Computed values

tetragonal Zn8Cr in I4/mmm by SevenNet-0 (machine-learned potential) -> modulus of rigidity (Hill average) 2.86 GPa, Young's modulus E in the Hill approximation 8.45 GPa, elastic tensor component C11 74.43 GPa, elastic tensor component C12 71.33 GPa, elastic tensor component C13 62.01 GPa, elastic tensor component C33 85.57 GPa
rhombohedral Hg2Cd3SeTe4 in R3m, (11-20) slab, d_slab = 4.5 Å by BEEF-vdW -> IP 5.50 eV
hexagonal CaHSBr in P63mc by HSE06 -> length of lattice vector a 4.354 Å, cell length c 13.12 Å
cubic AlCuNiTi in F-43m, (110) slab, d_slab = 8.3 Å by HSE06 -> vacuum work function 4.35 eV
monoclinic W6Ta5Hf in C2/m by optB88-vdW -> electronic density of states near the Fermi level (within about 0.4 eV) 0.886 states/eV per atom
rhombohedral CoMn4Te6 in R-3 by HSE06 -> electronic density of states near the Fermi level (within about 0.4 eV) 0.309 states/eV per atom, spin polarisation of the electronic states near the Fermi level 94.95 %, maximum spin magnetic moment on a single atom 4.551 Bohr magnetons
hexagonal Au2Sb in P63/mmc, (0001) slab, d_slab = 4.3 Å by r2SCAN (remark: doubtful) -> electronic density of states near the Fermi level (within about 0.2 eV) 0.615 states/eV per atom
monoclinic RuTa3Se8 in Cm by r2SCAN -> electronic density of states near the Fermi level (within about 0.4 eV) 0.426 states/eV per atom
SrAuP in I41md, (100) surface, 6.4 Å film by rev-vdW-DF2 (remark: doubtful) -> electronic density of states near the Fermi level (within about 0.2 eV) 0.387 states/eV per atom
orthorhombic RhIr in Pmmn, (100) slab, d_slab = 12.1 Å by LDA -> vacuum work function 4.86 eV
rhombohedral AlCr3Mn2Se8 in R-3m by r2SCAN -> net magnetic moment μ 1.36 μB/atom
tetragonal RbBC4N4 in I41/a, neutral C_B, supercell of 40 atoms by LDA -> total magnetic moment per cell 1 Bohr magnetons, maximum spin magnetic moment on a single atom 0.129 Bohr magnetons